When S on O's site in InGaZnO4 in P2/m (Ga and Zn ordered in rows, charge +1, spin 1/2, on the O site with 2 Ga and 2 Zn at a mean 2.03 Å, about Cs symmetry, nucleus: Ga with 3 O at 1.82 to 1.89 Å and 1 S at 2.25 Å, 2.25 Å from the atom with the most spin, mean of 2 alike) is calculated with DD-PBE0 on HSE06 geometries (remark: this charge is never the stable one; the isotropic part lacks core polarization), the isotropic ⁶⁹Ga hyperfine coupling a is -36.0 MHz and the axial ⁶⁹Ga hyperfine coupling b (A∥ = a + 2b) is -1.14 MHz. When N on Ga's site in wurtzite GaN in P63mc (charge +1, spin 1/2, about C3v symmetry, nucleus: Ga with 4 N at 1.91 to 2.04 Å, 2.91 Å from the atom with the most spin, mean of 3 alike) is calculated with DD-PBE0 on HSE06 geometries (remark: the isotropic part lacks core polarization), the isotropic ⁶⁹Ga hyperfine coupling a is 64.5 MHz and the axial ⁶⁹Ga hyperfine coupling b (A∥ = a + 2b) is 8.53 MHz. When Ga-site Ni (Ni(Ga)) in monoclinic Ga2O3 (charge -1, spin 1, on the Ga site with 6 O at a mean 2.00 Å, about Cs symmetry, nucleus: Ga with 4 O at 1.80 to 1.88 Å, 3.35 Å from the atom with the most spin, mean of 2 alike) is calculated with r2SCAN on HSE06 geometries (remark: the isotropic part lacks core polarization; in a test radical the isotropic part was over 25% off the all-electron value), the isotropic ⁶⁹Ga hyperfine coupling a is 9.82 MHz and the axial ⁶⁹Ga hyperfine coupling b (A∥ = a + 2b) is 0.73 MHz.